First-principles data

Formula  Symmetry  System  Theory  Remark  Result
Be3Nb intermetallic  R-3m  W on the Nb site (16-fold site), 1/12 substitution  AM05  doubtful: the average over energy may be far from the value at the Fermi level itself, and can even change the other way  DOS near EF (about ±0.4 eV) 0.314 states/eV per atom
TiCoGe  P31m  -  AM05  -  DOS near EF (about ±0.4 eV) 0.797 states/eV per atom; largest on-site spin moment 0.000 μ_B